| compound | space group | system | functional | result |
|---|---|---|---|---|
| Pd₉CuIn₂ intermetallic | P4/mmm, No. 123 | neutral Pd vacancy (site 1 of 4), supercell size: 24 atoms, reference: pure elements | DFT-PBEsol | defect formation enthalpy ΔH_f 1.29 eV |
| La4Ge2As | I-42d | Sb substituting for As, 1 in 4 | DFT-PBEsol | electronic DOS in a window of about ±0.4 eV centered on the Fermi energy 0.707 states/eV per atom |